Simulation summary

[r2SCAN+U] Mn3Li8Ge4O15 (space group P1): maximum local magnetic moment = 3.90 μB, μ0M = 0.00 T, energy by which FM order is favored over the best competing order = -160.9 meV per magnetic atom